Calculated properties

SevenNet-0 (machine-learned potential) predicts that Ca3AsIBr2 (space group P4/mmm) has an elastic constant C44 of 11.89 GPa, a Poisson's ratio (Hill average) of 0.289, a longitudinal speed of sound in a polycrystal of 4.117 km/s, a transverse speed of sound in a polycrystal of 2.241 km/s and an elastic Debye temperature of 234.7 K.

DFT-PBEsol predicts that FeZnSb (space group P4/nmm) has an elastic constant C44 of 55.05 GPa, a Poisson's ratio (Hill average) of 0.271, a longitudinal speed of sound in a polycrystal of 4.928 km/s, a transverse speed of sound in a polycrystal of 2.763 km/s and an elastic Debye temperature of 363.6 K.

DFT-PBEsol predicts that Al4GeAs2Se (space group I-42m) has an elastic constant C44 of 45.02 GPa, a highest zone-centre vibration of the computed cell of 377.9 cm⁻¹, a Poisson's ratio (Hill average) of 0.274, a longitudinal speed of sound in a polycrystal of 5.548 km/s, a transverse speed of sound in a polycrystal of 3.096 km/s and an elastic Debye temperature of 359.7 K.

PET-OMat-S (machine-learned potential) gives Ni6Ge2Si (space group P-62m) an elastic constant C44 of 91.94 GPa, a Poisson's ratio (Hill average) of 0.377, a longitudinal speed of sound in a polycrystal of 4.838 km/s, a transverse speed of sound in a polycrystal of 2.147 km/s and an elastic Debye temperature of 317.5 K.

PET-OMAD-S+D3(BJ) (machine-learned potential) gives TiSiC2 (space group P63mc) an elastic constant C44 of 49.69 GPa, a Poisson's ratio (Hill average) of 0.322, a longitudinal speed of sound in a polycrystal of 8.886 km/s, a transverse speed of sound in a polycrystal of 4.549 km/s and an elastic Debye temperature of 674.4 K.

PET-OMAD-S (machine-learned potential) gives Ag3Te2 (space group P-3m1) an elastic constant C44 of 21.12 GPa, a Poisson's ratio (Hill average) of 0.434, a longitudinal speed of sound in a polycrystal of 2.997 km/s, a transverse speed of sound in a polycrystal of 1.023 km/s and an elastic Debye temperature of 120.7 K.

DFT-PBEsol predicts that GaCdAsSe (space group R3m) has an elastic constant C44 of 23.02 GPa, a Poisson's ratio (Hill average) of 0.306, a longitudinal speed of sound in a polycrystal of 4.150 km/s, a transverse speed of sound in a polycrystal of 2.194 km/s and an elastic Debye temperature of 249.3 K.

MACE-MPA-0 (machine-learned potential) gives HfLu2MgO6 (space group R3) an elastic constant C44 of 76.07 GPa, a Poisson's ratio (Hill average) of 0.279, a longitudinal speed of sound in a polycrystal of 5.321 km/s, a transverse speed of sound in a polycrystal of 2.948 km/s and an elastic Debye temperature of 419.8 K.

SevenNet-0 (machine-learned potential) gives Mg3Zn2Ag3 (space group P-62m) an elastic constant C44 of 23.69 GPa, a Poisson's ratio (Hill average) of 0.355, a longitudinal speed of sound in a polycrystal of 3.792 km/s, a transverse speed of sound in a polycrystal of 1.799 km/s and an elastic Debye temperature of 228.0 K.

DFT (LDA) gives FeLiF6 (space group R-3) an elastic constant C44 of 33.09 GPa, a largest spin moment on one atom of 2.215 μB, a Poisson's ratio (Hill average) of 0.251, a longitudinal speed of sound in a polycrystal of 4.582 km/s, a transverse speed of sound in a polycrystal of 2.643 km/s and an elastic Debye temperature of 405.3 K.

PET-MAD-S 1.6 (machine-learned potential) predicts that AuRhLa2 (space group R3m) has an elastic constant C44 of 22.11 GPa, a Poisson's ratio (Hill average) of 0.396, a longitudinal speed of sound in a polycrystal of 2.990 km/s, a transverse speed of sound in a polycrystal of 1.240 km/s and an elastic Debye temperature of 138.5 K.

PET-OMAD-S (machine-learned potential) predicts that ordered In0.5Al0.5Ge (space group P4/mmm) (remark: doubtful: it relaxed to a cell whose proportions differ from the given one's by over 8%) has an elastic constant C44 of 15.17 GPa, a Poisson's ratio (Hill average) of 0.457, a longitudinal speed of sound in a polycrystal of 3.387 km/s, a transverse speed of sound in a polycrystal of 0.957 km/s and an elastic Debye temperature of 120.4 K.

MACE-MPA-0 (machine-learned potential) gives Mo2Zr3TiC3 (space group P3m1) an elastic constant C44 of 22.21 GPa, a Poisson's ratio (Hill average) of 0.360, a longitudinal speed of sound in a polycrystal of 5.441 km/s, a transverse speed of sound in a polycrystal of 2.543 km/s and an elastic Debye temperature of 350.5 K.

PET-OMat-S (machine-learned potential) predicts that ZnAuZrHf (space group P4mm) has an elastic constant C44 of 58.46 GPa, a Poisson's ratio (Hill average) of 0.387, a longitudinal speed of sound in a polycrystal of 3.594 km/s, a transverse speed of sound in a polycrystal of 1.543 km/s and an elastic Debye temperature of 194.0 K.

PET-OMAD-S (machine-learned potential) predicts that Al3Ga4As3Sb4 (space group R3m) has an elastic constant C44 of 27.37 GPa, a Poisson's ratio (Hill average) of 0.266, a Vickers hardness (empirical estimate) of 4.569 GPa, a longitudinal speed of sound in a polycrystal of 4.420 km/s, a transverse speed of sound in a polycrystal of 2.498 km/s and an elastic Debye temperature of 278.4 K.

PET-OMat-S (machine-learned potential) predicts that SrCa2As2 (space group P-3m1) has an elastic constant C44 of 29.25 GPa, a Poisson's ratio (Hill average) of 0.260, a longitudinal speed of sound in a polycrystal of 4.327 km/s, a transverse speed of sound in a polycrystal of 2.465 km/s and an elastic Debye temperature of 259.4 K.